Computed values

Calculations on Zr3VIn2C2 in P3m1 with SevenNet-l3i5 (machine-learned potential) yield an elastic constant C44 of 38.33 GPa, a Poisson's ratio (Hill average) of 0.319, a longitudinal speed of sound in a polycrystal of 5.002 km/s, a transverse speed of sound in a polycrystal of 2.581 km/s and an elastic Debye temperature of 332.8 K.
Calculations on Y3Co7Ir2 in R-3m with SevenNet-0 (machine-learned potential) (remark: doubtful: the cell is unstable against strain in DFT) yield an elastic constant C44 of 35.70 GPa, a Poisson's ratio (Hill average) of 0.391, a longitudinal speed of sound in a polycrystal of 4.085 km/s, a transverse speed of sound in a polycrystal of 1.731 km/s and an elastic Debye temperature of 236.8 K.
With GGA-PBEsol, we obtain for U2RuC2 in I4/mmm an elastic constant C44 of -5.11 GPa and a largest spin moment on one atom of 0.094 μB.
Calculations on MgSc2N in P63/mmc with MACE-MPA-0 (machine-learned potential) yield an elastic constant C44 of 10.56 GPa, a Poisson's ratio (Hill average) of 0.314, a longitudinal speed of sound in a polycrystal of 5.837 km/s, a transverse speed of sound in a polycrystal of 3.041 km/s and an elastic Debye temperature of 386.6 K.
Calculations on HfNb2N in P4/nmm with GGA-PBEsol yield an elastic constant C44 of 51.14 GPa, a Poisson's ratio (Hill average) of 0.360, a longitudinal speed of sound in a polycrystal of 5.277 km/s, a transverse speed of sound in a polycrystal of 2.466 km/s and an elastic Debye temperature of 337.1 K.
Calculations on CsGeO6Br in P312 with MACE-MPA-0 (machine-learned potential) yield an elastic constant C44 of 4.85 GPa, a Poisson's ratio (Hill average) of 0.345, a longitudinal speed of sound in a polycrystal of 3.964 km/s, a transverse speed of sound in a polycrystal of 1.928 km/s and an elastic Debye temperature of 251.7 K.
With PET-OMat-S (machine-learned potential), we obtain for Pb2MgSn2Se5 in R-3m an elastic constant C44 of 34.28 GPa, a Poisson's ratio (Hill average) of 0.294, a longitudinal speed of sound in a polycrystal of 3.453 km/s, a transverse speed of sound in a polycrystal of 1.866 km/s and an elastic Debye temperature of 205.8 K.
Calculations on Ti5Ag3Ga2 in P3m1 with PET-OMat-S (machine-learned potential) yield an elastic constant C44 of 37.21 GPa, a Poisson's ratio (Hill average) of 0.356, a longitudinal speed of sound in a polycrystal of 4.570 km/s, a transverse speed of sound in a polycrystal of 2.161 km/s and an elastic Debye temperature of 280.3 K.
Calculations on Ca3SO6 in R-3 (at the lattice parameters of Ca3SeO6) with MACE-MPA-0 (machine-learned potential) yield an elastic constant C44 of 43.17 GPa, a Poisson's ratio (Hill average) of 0.215, a longitudinal speed of sound in a polycrystal of 6.654 km/s, a transverse speed of sound in a polycrystal of 4.010 km/s and an elastic Debye temperature of 565.7 K.
With GGA-PBEsol, we obtain for CsSrH3 in Pm-3m an elastic constant C44 of 12.75 GPa, a Poisson's ratio (Hill average) of 0.204, a longitudinal speed of sound in a polycrystal of 3.514 km/s, a transverse speed of sound in a polycrystal of 2.142 km/s and an elastic Debye temperature of 251.0 K.
Calculations on KRuAlH6 in P312 with MACE-MPA-0 (machine-learned potential) yield an elastic constant C44 of 6.20 GPa, a Poisson's ratio (Hill average) of 0.323, a longitudinal speed of sound in a polycrystal of 5.000 km/s, a transverse speed of sound in a polycrystal of 2.558 km/s and an elastic Debye temperature of 380.9 K.
Calculations on RuCo2PdNi4 in P-4m2 with SevenNet-l3i5 (machine-learned potential) yield an elastic constant C44 of 119.5 GPa, a Poisson's ratio (Hill average) of 0.324, a longitudinal speed of sound in a polycrystal of 5.805 km/s, a transverse speed of sound in a polycrystal of 2.960 km/s and an elastic Debye temperature of 433.4 K.
Calculations on K3RbMgP2 in R3m with PET-MAD-S 1.6 (machine-learned potential) yield an elastic constant C44 of 3.98 GPa, a Poisson's ratio (Hill average) of 0.330, a longitudinal speed of sound in a polycrystal of 3.716 km/s, a transverse speed of sound in a polycrystal of 1.870 km/s and an elastic Debye temperature of 186.1 K.
Calculations on Ta5WCo4 in P4/mmm with PET-OMat-S (machine-learned potential) yield an elastic constant C44 of 67.64 GPa, a Poisson's ratio (Hill average) of 0.362, a longitudinal speed of sound in a polycrystal of 4.423 km/s, a transverse speed of sound in a polycrystal of 2.059 km/s and an elastic Debye temperature of 279.3 K.
With PET-OMat-S+D3(BJ) (machine-learned potential), we obtain for CsAuC2 in P42/mmc an elastic constant C44 of 0.44 GPa and a Poisson's ratio (Hill average) of 0.305.
With SevenNet-0 (machine-learned potential), we obtain for ScNiCuAl in P-3m1 an elastic constant C44 of 34.87 GPa, a Poisson's ratio (Hill average) of 0.356, a longitudinal speed of sound in a polycrystal of 5.355 km/s, a transverse speed of sound in a polycrystal of 2.528 km/s and an elastic Debye temperature of 343.6 K.